First-principles data

DFT (PBEsol) predicts that L10 NiCu (space group P4/mmm) (+4.5% biaxial strain in the (100) plane) (remark: without LO-TO splitting) has a highest Γ-point phonon frequency of 248 cm⁻¹.

PET-OMat-S (machine-learned potential) predicts that ordered In0.25Ga0.25Al0.5P (space group P3m1) (-1.5% biaxial strain in the (0001) plane) (remark: without LO-TO splitting) has a highest Γ-point phonon frequency of 440 cm⁻¹.